Computed values

crystal	space group	case	theory	result	experimental value
α-B₂O₃	-	-	r2SCAN+rVV10	mass density 2.60 g/cm³; decomposition energy (negative if stable) -1297 meV atom⁻¹; cohesive energy per atom 6.81 eV per atom	density 2.56 g/cm³ (B2O3-I (hexagonal)), cohesive energy 6.4718 eV per atom (hexagonal, 0 K)
Fe₂Ga₂Te₅	No. 5	-	r2SCAN+rVV10	mass density 5.84 g/cm³; decomposition energy (negative if stable) 16 meV atom⁻¹; cohesive energy per atom 3.40 eV per atom	-
ZrRuSe	No. 216	-	r2SCAN	mass density 8.01 g/cm³; decomposition energy (negative if stable) 275 meV atom⁻¹	-
ThC	No. 194	-	r2SCAN	mass density 10.55 g/cm³; decomposition energy (negative if stable) 34 meV atom⁻¹; cohesive energy per atom 7.15 eV per atom; DOS(EF) 0.51 per eV per atom	ThC (NaCl type, Fm-3m): density 10.67 g/cm³ (X-ray density); ThC (cubic, Fm-3m): cohesive energy 7.35 eV per atom (atomization energy from thermochemical data at 298 K)
SrMg2O3	Cmcm	-	r2SCAN	mass density 4.03 g/cm³; decomposition energy (negative if stable) 76 meV atom⁻¹; cohesive energy per atom 5.19 eV per atom	-
Al₂RuO₅	No. 15	-	r2SCAN	mass density 5.29 g/cm³; decomposition energy (negative if stable) 20 meV atom⁻¹; cohesive energy per atom 5.96 eV per atom; DOS(EF) 0.16 per eV per atom	-
Sn₂TaO₆	No. 5	-	r2SCAN+rVV10	mass density 7.58 g/cm³; decomposition energy (negative if stable) 59 meV atom⁻¹; cohesive energy per atom 5.91 eV per atom	-
Li₆Mn₂O₅F₃	No. 12	-	r2SCAN+U	mass density 3.58 g/cm³; decomposition energy (negative if stable) 23 meV atom⁻¹	-
V₂MnCo₃	No. 164	-	r2SCAN+rVV10	mass density 7.84 g/cm³; decomposition energy (negative if stable) 12 meV atom⁻¹; cohesive energy per atom 4.90 eV per atom; DOS(EF) 0.71 per eV per atom	-
LaTa2NbN6	C2/m	-	r2SCAN	mass density 8.54 g/cm³; decomposition energy (negative if stable) 25 meV atom⁻¹; cohesive energy per atom 6.82 eV per atom	-
Cs₃FeI₅	No. 140	-	r2SCAN+U+rVV10	mass density 4.37 g/cm³; decomposition energy (negative if stable) -3 meV atom⁻¹	-
CaCu₄O₆	No. 2	-	r2SCAN+U+rVV10	mass density 4.98 g/cm³; decomposition energy (negative if stable) 159 meV atom⁻¹	-
La₃AgO₅	No. 214	-	r2SCAN	mass density 5.84 g/cm³; decomposition energy (negative if stable) 102 meV atom⁻¹; cohesive energy per atom 6.21 eV per atom	-
NaF	No. 216	-	r2SCAN	mass density 2.15 g/cm³; cohesive energy per atom 3.79 eV per atom	NaF (Fm-3m): cohesive energy 760 kJ/mol (atomization energy of the solid, per formula unit); NaF (villiaumite, Fm-3m): density 2.78 g/cm³
Mn₂NiAl₃	No. 164	-	r2SCAN	mass density 5.27 g/cm³; decomposition energy (negative if stable) 58 meV atom⁻¹; cohesive energy per atom 4.03 eV per atom; DOS(EF) 0.38 per eV per atom	-
W₂₆Bi	No. 229	non-spin-polarized	r2SCAN	mass density 18.99 g/cm³; cohesive energy per atom 7.62 eV per atom; DOS(EF) 0.382 per eV per atom	-
Cu4(SO4)Se	P4/nbm	-	r2SCAN+rVV10	mass density 5.26 g/cm³; decomposition energy (negative if stable) 157 meV atom⁻¹; cohesive energy per atom 4.02 eV per atom; DOS(EF) 0.35 per eV per atom	-
perovskite SrIrO₃	No. 62	-	r2SCAN	mass density 8.85 g/cm³; decomposition energy (negative if stable) 51 meV atom⁻¹; cohesive energy per atom 5.28 eV per atom; DOS(EF) 0.40 per eV per atom	-
Mn₂NbGa	No. 225	-	r2SCAN+rVV10	mass density 7.65 g/cm³; decomposition energy (negative if stable) 52 meV atom⁻¹; cohesive energy per atom 4.39 eV per atom; DOS(EF) 0.61 per eV per atom	-
FeAl₂Ge	No. 63	-	r2SCAN	mass density 5.46 g/cm³; decomposition energy (negative if stable) 116 meV atom⁻¹; cohesive energy per atom 4.00 eV per atom; DOS(EF) 0.35 per eV per atom	-
MgTcO₃	No. 161	-	r2SCAN	mass density 5.35 g/cm³; decomposition energy (negative if stable) 11 meV atom⁻¹; cohesive energy per atom 5.48 eV per atom	-
ScMnSi	No. 129	-	r2SCAN	mass density 4.24 g/cm³; cohesive energy per atom 4.62 eV per atom; DOS(EF) 0.693 per eV per atom	ScMnSi (Fe2P type, P-62m): density 4.44 g/cm³ (X-ray density, X-ray diffraction)
Mg₅Nb₃O₁₂	No. 161	-	PBEsol	mass density 4.53 g/cm³; DOS(EF) 0.14 per eV per atom	-
Cu₄Fe₇In₁₂TiO₃₃	No. 174	-	r2SCAN+U	mass density 6.19 g/cm³; decomposition energy (negative if stable) 11 meV atom⁻¹	-